First-principles data

Task: estimate the PBEsol result for Ni₄MnFe₃ (No. 139) (remark: doubtful: the cell and its end members may not have kept one structure).
Answer: energy relative to the composition-weighted average of NiFe and NiMn in their P4/mmm forms 11.11 meV atom⁻¹